First-principles data

Formula, Symmetry, Functional, Shear modulus (Hill average) [GPa], Young's modulus (Hill average) [GPa], Largest spin moment on one atom [μB], Poisson's ratio (Hill average), Longitudinal speed of sound in a polycrystal [km/s], Transverse speed of sound in a polycrystal [km/s]
CsTiTe₂, #15, PBEsol, 6.13, 15.89, 0.878, 0.295, 2.152, 1.160